First-principles data

G0W0 from r2SCAN (with r2SCAN's spin-orbit coupling added) gives NaSrSb [#194] a calculated minimum direct band gap (G0W0+SOC) of 1.56 eV and a calculated G₀W₀+SOC gap difference E$_g$(direct) − E$_g$(fundamental) of 0.49 eV.

r2SCAN+U predicts that CaMn$_2$O$_4$ [#57] has a net magnetization of 0.00 μB/atom.

r2SCAN+U gives Cu2MnSnO4 [P2/m] a net magnetization of 0.00 μB/atom.

HSE06 hybrid DFT gives Cs$_3$SbTe$_4$ [#217] a calculated smallest direct band-gap energy E$_g$,dir of 1.54 eV.